Ca3PBr3 (Pm-3m, cubic) by mBEEF -> volume 29.7 Å³ per atom
Cs2AgAuBr5Cl (Fmm2) by r2SCAN -> mean electron effective mass 0.34 electron masses
CsRbAuP (P2_1/m, monoclinic), neutral vacancy on the P sublattice, 32-atom supercell by r2SCAN (remark: doubtful: the moment doesn't fit the electron count, so bands are partly filled on this k-mesh) -> net spin moment of the cell 0.750 μB, largest spin moment on one atom 0.035 μB
Zr4GaC2 (Cmcm, orthorhombic), Ta on the Zr site (4-fold site), substitution level 1/24 by rev-vdW-DF2 -> density of states within about 0.4 eV of the Fermi level 0.510 states/eV per atom
KGaH2 (Cmcm), (001) surface, 18.0 Å film by PBEsol -> electron affinity 2.72 eV
Nb4O5 (P42/nmc), V substituting for Nb, 1 in 16 by HSE06 -> density of states within about 0.4 eV of the Fermi level 0.176 states/eV per atom
CeCoGe3(100) (I4mm, tetragonal), slab thickness = 10.6 Å by LDA (remark: doubtful) -> density of states within about 0.2 eV of the Fermi level 1.862 states/eV per atom
BaPt2As (I-42d), (110) surface, 5.5 Å film by HSE06 -> work function 3.86 eV